DFT results

- ThSi2-type yttrium disilicide, Cd substituting for Si, sublattice concentration 1/20: DFT (r2SCAN) near-Fermi-level density of states (DOS, window half-width ≈ 0.4 eV) 0.389 states/eV per atom
- L12 TaCo3 (space group Pm-3m), Be substituting for Co, 16.7% Be substitution: r2SCAN+SOC near-Fermi-level density of states (DOS, window half-width ≈ 0.4 eV) 0.484 states/eV per atom
- LaMn2BSi2 (space group P4/mmm), Sn substituting for Si, sublattice concentration 1/8: HISS near-Fermi-level density of states (DOS, window half-width ≈ 0.4 eV) 0.215 states/eV per atom, spin polarization near E_F 49.67 %, cell spin magnetic moment 9.157 Bohr magnetons, maximum atom-resolved spin moment 1.600 Bohr magnetons
- Rh4CuAl3 (space group Pmmm), Pt substituting for Rh (next to 8 Al and 6 Rh), sublattice concentration 1/16: BEEF-vdW near-Fermi-level density of states (DOS, window half-width ≈ 0.4 eV) 0.379 states/eV per atom
- YAg5Al7 (space group C2), Ge substituting for Al (next to 6 Ag, 7 Al and 1 Y), sublattice concentration 1/14: MVS near-Fermi-level density of states (DOS, window half-width ≈ 0.4 eV) 0.229 states/eV per atom
- Fe5B2Si (space group I4/mcm), Be substituting for Si, sublattice concentration 1/4: HISS near-Fermi-level density of states (DOS, window half-width ≈ 0.4 eV) 0.221 states/eV per atom, spin polarization near E_F -19.85 %, cell spin magnetic moment 52.13 Bohr magnetons, maximum atom-resolved spin moment 2.968 Bohr magnetons
- CaTi2O4 (space group Cmcm), Hf substituting for Ca, sublattice concentration 1/6: DFT-PBEsol near-Fermi-level density of states (DOS, window half-width ≈ 0.4 eV) 0.462 states/eV per atom
- delta-Pd2Al3, Zn substituting for Pd, sublattice concentration 1/18: DFT (r2SCAN) near-Fermi-level density of states (DOS, window half-width ≈ 0.4 eV) 0.215 states/eV per atom